Calculated properties

## 2H-tungsten disulfide (P63/mmc, no. 194), H_i–C_S pair, 2H polytype, at the measured lattice, charge -1, atom: W with 1 C at 2.11 Å and 5 S at 2.40 to 2.41 Å, 2.1 Å from the defect
r2SCAN ΔSCF results
remark: such values missed their lab check, which had only other elements
binding-energy shift of the W 4f photoemission peak from its position in the defect-free material: -0.71 eV
W 4f BE shift due to initial-state effects, relative to the perfect lattice: -0.75 eV
final-state contribution to the W 4f core-level shift relative to the perfect crystal: 0.04 eV

## 2H-tungsten diselenide (P63/mmc, no. 194), Re_W defect, 2H polytype, at the measured lattice, charge +1, atom: W with 6 Se at 2.52 to 2.53 Å, 3.3 Å from the defect
HSE06 ΔSCF on r2SCAN geometries results
remark: such values missed their lab check, which had only other elements
binding-energy shift of the W 4f photoemission peak from its position in the defect-free material: 0.47 eV